Simulation summary

Compound & Symmetry & Case & Method & Remark & Result \\
\hline
beta-Ti₃Au & - & Ca substituting for Ti, on 1 of 24 sublattice sites & r2SCAN & - & density of states within about 0.4 eV of the Fermi level 1.091 states/eV per atom \\
indium chloride (InCl₃) & C2/m & - & vdW-DF-C09 & - & bulk modulus 19 GPa \\
Ta₅VMo₄ intermetallic & P4/mmm & - & HSE06 & doubtful: it includes the strain energy of another functional's geometry & formation energy -0.2 eV/atom \\
Co₂FeAl intermetallic & Fm3̄m & Ru substituting for Co, doped with 25% ruthenium & WC & - & density of states within about 0.4 eV of the Fermi level 0.473 states/eV per atom; spin polarisation near the Fermi level 10.67 %; net spin moment of the cell 9.125 μB; largest spin moment on one atom 2.733 μB \\